Within MACE-MPA-0+D3(BJ) (machine-learned potential), a 2D form of In₈S₂Se₅Te in Pm (layer count 2) is found to have a cleaving energy of 0.29 J/m². Within rev-vdW-DF2, a sheet of OsOCl2 in Immm (1 layer) is found to have a cleaving energy of 0.29 J/m². Within r2SCAN+D3(BJ), a 2D form of BiGeTe₃ in P3̄1m (layer count 2) is found to have a cleaving energy of 0.29 J/m². Within HSE06+D3, a 2D form of S₈TiZr₃ in R3̄m (thickness 1 layer) is found to have a cleaving energy of 0.23 J/m².